compound & system & method & remark & closest approach of the molecule's Ti to any surface O atom [Å] & closest approach of the molecule's Cl to any surface Cu atom [Å] & closest approach of the molecule's Cl to any surface H atom [Å] & maximum relative elongation of the molecule's Ti–Cl bonds on adsorption [%] & net Bader charge on the adsorbed molecule [e] \\
\hline
Cu2O(100) with a bridging OH density of 5.6 nm⁻², as a model of the native oxide on Cu & TiCl4 adsorbed, surface cell area 1.43 nm² & r2SCAN+rVV10 & includes a rearrangement of the surface & 1.85 & 2.24 & 2.26 & 13 & -0.25 \\